We ran r²SCAN on the (111) surface of Ta2Cu [I4/mcm] and found that its surface energy is 2.73 J/m². We ran r2SCAN+U on a (001) slab of Li2Ni4Si4O13 [P-1, no. 2] and found that its surface energy is 0.53 J/m². When a (11-26) slab of BaCu2Ga [R-3m, no. 166] is calculated with r²SCAN, the surface energy is 0.83 J/m². We ran r2SCAN+rVV10 on a (10-1) slab of niobium triselenide [P21/m, no. 11] and found that its surface energy is 0.20 J/m². We ran r2SCAN+rVV10 on a (100) slab of Ag3BiSe4 [C2/m, no. 12] and found that its surface energy is 0.55 J/m². We ran r²SCAN on a (101) slab of Cd4Zn11CrSe16 [I222, no. 23] and found that its surface energy is 0.39 J/m². When the (001) surface of Ti12SnSb3 [Pmmm] is calculated with r²SCAN, the surface energy is 1.64 J/m². When the (104) surface of LaPt2Al2 [P4/nmm] is calculated with r²SCAN, the surface energy is 1.36 J/m². When a (210) slab of BaTaO3 [Pm-3m, no. 221] is calculated with r2SCAN+rVV10, the surface energy is 1.58 J/m². We ran r2SCAN+rVV10 on a (110) slab of K2HgO2 [I4/mmm, no. 139] and found that its surface energy is 0.32 J/m². We ran r²SCAN on a (10-14) slab of Zr2BN [R-3m, no. 166] and found that its surface energy is 1.59 J/m². We ran r²SCAN on a (211) slab of dihafnium nitride [Pnnm, no. 58] and found that its surface energy is 2.44 J/m². We ran r²SCAN on a (110) slab of LiLaPd2 [Pmmn, no. 59] and found that its surface energy is 0.93 J/m². We ran r²SCAN on a (112) slab of trinickel silicide [I4/mmm, no. 139] (NM calculation) and found that its surface energy is 1.93 J/m². We ran r2SCAN+rVV10 on a (20-1) slab of InRe4C14O14I3 [C2/c, no. 15] and found that its surface energy is 0.11 J/m². When a (30-2) slab of N2S3O5 [P21/c, no. 14] is calculated with r2SCAN+rVV10, the surface energy is 0.18 J/m². We ran r²SCAN on the (001) surface of SrCa3Pt [Pbcm] and found that its surface energy is 0.46 J/m². We ran r²SCAN on a (111) slab of CoPt7 [Fm-3m, no. 225] and found that its surface energy is 1.70 J/m². We ran r²SCAN on a (110) slab of NiPt8 [I4/mmm, no. 139] and found that its surface energy is 1.96 J/m². When a (110) slab of karrooite (magnesium dititanate) [Cmcm, no. 63] is calculated with r2SCAN+rVV10, the surface energy is 1.04 J/m². When the (103) surface of BaCu2O2 [I41/amd] is calculated with r2SCAN+rVV10, the surface energy is 0.89 J/m². We ran r²SCAN on the (40-1) surface of Ti3Ta2C4 [C2/m] and found that its surface energy is 2.19 J/m². We ran r2SCAN+rVV10 on a (011) slab of Rb2AgNbSe4 [Fddd, no. 70] and found that its surface energy is 0.22 J/m². We ran r²SCAN on a (310) slab of ScTi2O5 [C2/c, no. 15] and found that its surface energy is 1.23 J/m².